Calculated properties

Dissolved Fe in Ta2N in P-31m (rich limits set by the pure elements or spontaneous vacancies, ignoring other compounds) was studied in RPBE on r2SCAN geometries (remark: not checked against measurements), where its equilibrium activation energy of diffusion as an interstitial, from its most stable site (Ta-rich) equals 3.96 eV and its equilibrium activation energy of diffusion as an interstitial, from its most stable site (N-rich) equals 5.14 eV. Re impurity in iridium silicide (IrSi) in #62 (rich limits set by the pure elements or spontaneous vacancies, ignoring other compounds) was studied in r2SCAN (remark: not checked against measurements), where its equilibrium activation energy of diffusion as an interstitial, from its most stable site (Ir-rich) equals 3.73 eV and its equilibrium activation energy of diffusion as an interstitial, from its most stable site (Si-rich) equals 5.19 eV. Os impurity in tantalum carbide (Ta2C) in #164 (rich limits set by the pure elements or spontaneous vacancies, ignoring other compounds) was studied in optB86b-vdW on r2SCAN geometries (remark: not checked against measurements; a lower, disordered structure isn't counted; this route is in doubt), where its equilibrium activation energy of diffusion as an interstitial, from its most stable site (Ta-rich) equals 7.73 eV and its equilibrium activation energy of diffusion as an interstitial, from its most stable site (C-rich) equals 8.72 eV. La impurity in tantalum nitride (Ta4N5) in #87 (rich limits set by the pure elements or spontaneous vacancies, ignoring other compounds) was studied in RPBE on r2SCAN geometries (remark: not checked against measurements; this route is in doubt), where its equilibrium activation energy of diffusion as an interstitial, from its most stable site (Ta-rich) equals 5.36 eV and its equilibrium activation energy of diffusion as an interstitial, from its most stable site (N-rich) equals 7.12 eV.